Simulation summary

We ran r2SCAN with semicore states on a Ga atom (bonded to 4 O at 1.84 to 1.87 Å) (the highest in coupling of 3 such) in am-InGaZnO$_{4}$ (sample 8, generated by quenching, no defect introduced) (remark: such values missed their lab check; a learned potential made the glass) and found that its ⁷¹Ga quadrupolar coupling constant C_Q is 12.2 MHz.